With r²SCAN+rVV10, we obtain for the band of the bend of OH bonded to Al (mixed with the motion of the slab's own bonds; the lower in wavenumber of 2 such; one mode per cell) at the reacting site before the step Al-O-H* + Hf(NMe2)4 → Al-O-Hf(NMe2)3* + HNMe2 (earlier: AlMe3 monomer binds at O-H and loses Me as CH4, then H2O replaces the grafted group's Me with OH, releasing CH4 (twice)) on α-cristobalite SiO2(101) with 4.9 single silanols per nm² (1.6 nm² cell) (remark: less sure, as it couples to atoms that were held) a weight of the assigned motion in the band of 17 %.